First-principles data

amorphous Si3N4 with 4.3 NH2 and 4.3 NH per nm², reaction N-H* + MoF6 → N-MoF5* + HF at a full inhibitor layer of acetic acid (bound by AcOH + NH2* → C2H3O2* + NH3; 4.3 per nm²), less one molecule per cell,, 1.16 nm² cell
functional: r2SCAN+rVV10
remark: one patch of a glass that a learned potential made; the slab has a lower form
q$_{B}$(reacting H, TS) from Bader charge analysis: 0.62 e
q$_{B}$(reacting Mo, TS) from Bader charge analysis: 3.06 e
q$_{B}$(reacting F, TS) from Bader charge analysis: -0.70 e